DFT results

Within r2SCAN+rVV10, Ba2PbTiO6 (Fm-3m) (remark: without LO-TO splitting) is found to have a highest zone-center phonon frequency of 746 cm⁻¹.
trigonal Bi₂TiZn (No. 156) was studied in LAK (remark: doubtful: the k-points may have missed a band edge, or a crossing of bands), where its calculated band gap equals 0.38 eV.
Within HSEsol, a sheet of PbBrI is found to have a calculated band gap of 3.43 eV.
Within vdW-DF-cx, rhombohedral FeMnBi₂O₆ (No. 146) (remark: doubtful: it includes the strain energy of another functional's geometry) is found to have a formation energy of -1.49 eV per atom.